Within DFT-PBE, the chalcopyrite BeSnP<sub>2</sub> (110) surface (3.8-Å-thick slab) (remark: doubtful: it includes the strain energy of another functional's geometry) is found to have a surface energy of 0.8 J/m2.